Tl4NiPtBr8 (thallium nickel platinum bromide) (I4/mmm, tetragonal) / PBEsol / enthalpy of formation -0.7 eV/atom
Ru-Pt-Al compound RuPt2Al4 (R-3m, rhombohedral) / MS-PBEl (remark: doubtful: it includes the strain energy of another functional's geometry) / enthalpy of formation -1.0 eV/atom
ZrTiVN4 (zirconium titanium vanadium nitride) (Cmc21, orthorhombic) / SOGGA (remark: doubtful: it includes the strain energy of another functional's geometry) / enthalpy of formation -1.5 eV/atom
SnSSe (C2/c, monoclinic) / PET-OMAD-S (machine-learned potential) (remark: doubtful: it includes the strain energy of another functional's geometry) / enthalpy of formation -0.4 eV/atom
sodium tetrachlorogallate (P212121, orthorhombic) / AM05 (remark: doubtful: it includes the strain energy of another functional's geometry) / enthalpy of formation -1.4 eV/atom
Hf2VTe6 (hafnium vanadium telluride) (C2/m, monoclinic) / HSE06+D3(BJ) (remark: doubtful: it includes the strain energy of another functional's geometry) / enthalpy of formation -0.8 eV/atom
Ti10BC5Si4 (P2/m, monoclinic) / PET-MAD-S 1.6 (machine-learned potential) / enthalpy of formation -0.9 eV/atom
Bi3SbS2Te4 (Pm, monoclinic), two-dimensional structure, 1 layer / LDA (remark: doubtful: it includes the strain energy of another functional's geometry) / enthalpy of formation -0.2 eV/atom
Ca4Ag4BiSb3 (calcium silver bismuth antimonide) (Pm, monoclinic) / TM (remark: doubtful: it includes the strain energy of another functional's geometry) / enthalpy of formation -0.7 eV/atom
ZrMo2B4 (Immm) / HSE06 (remark: doubtful: it includes the strain energy of another functional's geometry) / enthalpy of formation -0.7 eV/atom
Ag-In compound AgIn8 (I4/mmm, tetragonal) / HSE06 (remark: doubtful: it includes the strain energy of another functional's geometry) / enthalpy of formation 0.0 eV/atom
ZnTa2N4 (Fd-3m) / r2SCAN / enthalpy of formation -1.0 eV/atom